| compound | space group | theory | result |
|---|---|---|---|
| hexagonal SrMg6Ag4 | P-6m2, no. 187 | r2SCAN meta-GGA | imaginary part of the interband dielectric function at 3 eV 4.9; imaginary part of the interband dielectric function at 5 eV 2.3 |
| BiInSnBr6 | P-31c | r²SCAN+rVV10 | volume 37 A^3/atom |
| hexagonal MgIn5 | P-6m2, no. 187 | r2SCAN meta-GGA | reflectivity (450 nm) 93 %; reflectivity (550 nm) 93 %; reflectivity (633 nm) 92 %; reflectivity (650 nm) 92 % |
| tetragonal IrPd3Al4 | P4/mmm, no. 123 | r2SCAN meta-GGA | Ir 5d PDOS at E_F (states/eV/Ir atom) 0.27; Pd 4d PDOS at E_F (states/eV/Pd atom) 0.20; Al 3p PDOS at E_F (states/eV/Al atom) 0.24 |
| cubic LiTl2InF6 | Fm-3m, no. 225 | r2SCAN meta-GGA | average atomic basin volume of lithium from Bader analysis 3.2 Å^3; average atomic basin volume of thallium from Bader analysis 25.2 Å^3; average atomic basin volume of indium from Bader analysis 10.8 Å^3; average atomic basin volume of fluorine from Bader analysis 13.9 Å^3 |
| AcAu3Si | I4mm | r2SCAN meta-GGA | ρ × λ (worst axis) 16.5 ×10⁻¹⁶ Ω m² |
| monoclinic BaSn2O2(OH)2 | P21/m, no. 11 | r²SCAN+rVV10 | average atomic basin volume of barium from Bader analysis 25.4 Å^3; average atomic basin volume of tin from Bader analysis 25.1 Å^3; average atomic basin volume of oxygen from Bader analysis 16.4 Å^3; average atomic basin volume of hydrogen from Bader analysis 2.6 Å^3 |
| orthorhombic CrRu6Ga5 | Immm, no. 71 | r2SCAN meta-GGA | density of states at the Fermi level 0.74 per eV per atom |